{"compound": "PdTaSi", "space_group": "Pnma, No. 62", "method": "PET-OMAD-S (machine-learned potential)", "remark": "without LO-TO splitting", "maximum zone-center phonon frequency (no LO-TO splitting) [cm^-1]": 392}